Computed values

Cl3 Fr1 V1 (space group P6$_3$/mmc)
functional: HSE06 hybrid DFT
computed energy gap: 4.37 eV

FeHfF6 (space group Immm)
functional: HSE06 hybrid DFT
computed energy gap: 4.07 eV